RuI3* → RuI2* + I* on Ru(0001)
functional: rev-vdW-DF2
remark: this method puts whole depositions too far uphill
reaction energy for separately adsorbed reactants and products: -0.26 eV

molybdenum in No. 229, surface step with line direction [-111] on the (211) plane, single-layer height, without reconstruction
functional: RPBE on rescaled PBEsol geometries
remark: the same calculation in r2SCAN+rVV10 missed its lab check; depends on the convention for the terraces' area, here their perpendicular projection
step formation energy β per unit length extrapolated to infinite terrace width from 6.6–15.5 Å wide terraces: 65.4 meV/Å

isolated N adatom on clean β-Mo2N(001)
functional: rev-vdW-DF2
nearest-neighbor Mo distance at the saddle point of the minimum-barrier hop: 1.70 Å
perpendicular height at the transition state for the most favourable hop, referenced to the clean surface's highest atom: 1.55 Å
Bader charge in the transition state (TS) of the easiest hop: -0.90 e
abs(ms) of the adatom from Hirshfeld partitioning, saddle point of the lowest-barrier hop: 0.00 μB

a-InGaZnO4, In atom (neighbours O at 2.05, 2.14, 2.15 and 2.44 Å; H at 1.81 Å; nearest metal Zn at 3.11 Å; 1.81 Å from the defect) at an O vacancy holding one H (charge 0; as H on metal; the missing O was bonded to 2 In and 1 Zn; nearest metals In at 1.9 Å, In at 2.2 Å, Zn at 2.4 Å, Ga at 3.4 Å and Ga at 3.6 Å)
functional: LAK on r2SCAN geometries
remark: a learned potential made the glass; it may ionize in a larger cell; this form is never the stable one in HSE06
s-like net spin within the atom's PAW radius: 0.045 electrons
atomic p spin population (PAW sphere): 0.038 electrons
d-orbital spin population in the atom's PAW sphere: 0.001 electrons